Simulation summary

r²SCAN+rVV10//rev-vdW-DF2 gives an adlayer of atomic Al on Al/Cu-terminated η2-CuAl(001) (axes b < c < a) (1.23 nm² of surface per periodic cell) (remark: not checked against measurements) a ΔEf per adsorbate at 0.8 nm^-2 vs. Al(s), mean of 0.38 eV, a ΔEf per adsorbate at 2.4 nm^-2 vs. Al(s), mean of 0.02 eV, a ΔEf per adsorbate at 4.1 nm^-2 vs. Al(s), mean of -0.01 eV, a ΔEf per adsorbate at 6.5 nm^-2 vs. Al(s), mean of -0.01 eV, a ΔEf per adsorbate at 8.1 nm^-2 vs. Al(s), mean of -0.01 eV and a ΔEf per adsorbate at 10.6 nm^-2 vs. Al(s), mean of 0.02 eV.

r2SCAN predicts that a Zn atom (bonded to 4 O; 3.30 Å from the defect) at interstitial H (charge +1; as a hydroxyl; nearest metals Ga at 2.3 Å, Ga at 2.6 Å, Ga at 2.7 Å, Ga at 3.1 Å and Ga at 3.3 Å) in amorphous gallium-zinc oxide (2:1 Ga:Zn) (remark: not checked against measurements; a learned potential made the glass; includes a lasting rearrangement of the glass; without the cell's charged background, about 0.2 eV higher per unit of positive charge; with the core hole its sign may differ) has an initial-state Zn 1s core-level shift (CLS) from the mean Zn binding energy in the defect-free film of -0.07 eV and a Zn 1s binding energy shift in the initial-state approximation, relative to the same atom without the defect of 0.18 eV.

r2SCAN gives a Zn atom (bonded to 4 O; 3.19 Å from the defect) at an O vacancy holding two H (charge +2; as one H on metal and a hydroxyl; the missing O was bonded to 1 In, 1 Ga and 1 Zn; nearest metals Ga at 2.1 Å, Zn at 2.2 Å, In at 2.7 Å, Ga at 2.8 Å and Zn at 3.1 Å) in amorphous In-Ga-Zn-O (In:Ga:Zn = 1:4:1) (remark: not checked against measurements; a learned potential made the glass; without the cell's charged background, about 0.2 eV higher per unit of positive charge; with the core hole its sign may differ) an initial-state Zn 1s core-level shift (CLS) from the mean Zn binding energy in the defect-free film of 0.28 eV and a Zn 1s binding energy shift in the initial-state approximation, relative to the same atom without the defect of 0.26 eV.

ωB97M-V/SMD//B3LYP-D4 predicts that the Si(OSiH₃)(SiH₃)₂-H cluster (model of silicon's native oxide) with its Si-H bond oxidized by ClO⁻ in water (3 more waters included explicitly, 1 mol dm⁻³ etchant, oxidation proceeds stepwise) (remark: this method missed its lab check; only the oxidant's O transfer was searched, and its Cl transfer may be much faster) has an activation free energy at 25 °C (largest rise from the reactants or any earlier minimum) of 65.0 kJ/mol, a log₁₀(k_TST/s⁻¹) per bond (25 °C, [etchant] = 1 M) of 1.4 and a dilute-limit log k at 25 °C (k = second-order Eyring rate constant per bond in M⁻¹ s⁻¹) of 1.4.

HSE06 on r²SCAN geometries predicts that an O atom (bonded to 2 In and 1 Zn; 2.60 Å from the defect) at an O vacancy holding one H (charge +1; as H on metal; the missing O was bonded to 3 In and 1 Zn; nearest metals In at 2.0 Å, In at 2.3 Å, Zn at 2.6 Å, In at 2.7 Å and In at 3.6 Å) in amorphous indium-zinc oxide (1:3 In:Zn) (remark: such values missed their lab check; a learned potential made the glass) has a ¹⁷O quadrupolar coupling constant C_Q of -3.12 MHz.

RPBE at r²SCAN's lattice gives a gallium–boron defect pair (GaMg–BMg) in magnesium oxide MgO (defect charge +2, Cs point symmetry) a ⟨d(B–O)⟩ over 3 O neighbors of the defect B of 1.417 Å.

HSE06//r²SCAN+rVV10 predicts that the removal of one surface atom as H2O(g) on rearranged model of F-containing a-SiO₂ with HF adsorbed at an areal density of 4.1 nm⁻² (simulation cell with a 1.45 nm² cross-section parallel to the surface) (remark: not checked against measurements; a rebuilt layer, which a real surface needn't reach; an upper bound; one patch of a glass that a learned potential made) has an energy cost of removal at the easiest site found, with any ligands abstracted from the surface of 0.62 eV.

ωB97M-V//r²SCAN+rVV10 gives the reaction La(OiPr)3* → La vacancy + La(OiPr)3(g) at a top La atom (originally bonded to 8 Cl) on LaCl₃ (101̄0) (simulation cell with a 1.96 nm² cross-section parallel to the surface) (remark: not checked against measurements) an E_des(etch product) of 5.89 eV.

PBEsol on HSE06 geometries predicts that an oxygen–nitrogen defect pair (Oᵢ–N_Ge) in Ge (at the measured lattice, charge 0, spin 1/2, about C1 symmetry, nucleus: Ge with 3 Ge at 2.45 Å, with the most spin) has an atomic spin population (Voronoi partitioning) of 0.329 electrons.

r²SCAN+rVV10 gives oxygen incorporated on the sulfur sublattice (OS) in ordered GeSe₀.₂₅S₀.₇₅ in P1̄ (ordered-alloy cell, site 2i, Ge coordination number 3, mean interatomic distance to these Ge atoms 2.43 Å) a nearest-neighbor O-Ge distance (charge state -2) of 1.86 Å and an off-centre displacement of the O atom at charge -2 of 0.68 Å.

r2SCAN predicts that tungsten at an interstitial site (Wᵢ) in tantalum nitride Ta₅N₆ in P6₃/mcm (remark: not checked against measurements; the ideal crystal is unstable in this method) has a W defect formation energy (reference: elemental bulk W) of 3.55 eV.

RPBE predicts that a vacancy–nitrogen defect pair (Va_Al–Nᵢ) in Al-Mo compound Al₈Mo₃ in C2/m (Al vacancy at the 4i site, nearest neighbor Al at 2.68 Å, β = 101°) (remark: not checked against measurements) has a relative formation energy of N (most stable site = 0) under extreme Al-rich conditions, at which a native defect forms at no energy cost of 2.06 eV, a relative formation energy of N (most stable site = 0) under extreme Mo-rich conditions, at which a native defect forms at no energy cost of 0.93 eV and a defect formation energy relative to the lowest-energy N site, with chemical potentials halfway between their extremes of 1.38 eV.

rev-vdW-DF2 gives Pd(111) with adsorbed SiH₃(NiPr₂) and no other surface species or termination layer (molecular adsorbate, areal density 0.95 nm⁻²) (remark: the same calculation in r2SCAN+rVV10 missed its lab check; at best metastable, as a reacted form is lower in r2SCAN+rVV10) an adsorption energy, defined as E(adsorbate/surface) − E(surface) − E(free adsorbate) of -0.85 eV.

r²SCAN on HSE06 geometries predicts that a vacancy–yttrium defect pair (VO–YHf) in ordered Hf₀.₅Zr₀.₅O₂ in Pc (polar orthorhombic phase, Hf and Zr in alternate (001) planes, charge 0, spin 1/2, on the O site with 2 Hf and 1 Zr at a mean 2.11 Å, about C1 symmetry, nucleus: Hf with 6 O at 2.02 to 2.22 Å, 3.6 Å from the atom with the most spin) has an atomic spin population (Voronoi partitioning) of 0.144 electrons.

PBEsol ΔSCF on r²SCAN+rVV10 geometries gives a Si atom (in F2Si; bonded to 2 F, and to O and Si of the surface) of reacted SiF2 (turned into F2HOSi (with OH from the slab, on Si)) on OH/H-terminated Si(100)-(2×1) (one of each per dimer, all OH on the same side of the dimer row) (adsorbed at a surface density of 0.85 × 10¹⁴ per cm²) (remark: not checked against measurements; the surface is metastable, as it has a lower form; other products may be lower) a Si 2p3/2 binding energy shift relative to Si bonded to 2 F in gas-phase SiF₂ of -3.61 eV.

DD-PBE0 on HSE06 geometries gives platinum incorporated on the zirconium sublattice (PtZr) in monoclinic ZrO₂ in P2₁/c (charge -1, spin 1/2, about C1 symmetry, nucleus: Zr with 7 O at 1.99 to 2.32 Å, 3.97 Å from the atom with the most spin) (remark: hardly checked against measurements for such a metal; this charge is never the stable one; the isotropic part is numerically unsure by about 3 MHz; the isotropic part lacks core polarization) an a_iso(⁹¹Zr) of -3.79 MHz.